Simulation summary

We ran TASK on aluminum orthoniobate (P2/c) (remark: doubtful) and found that its harmonic average of the effective mass of holes over crystal directions is 2.025 m_e.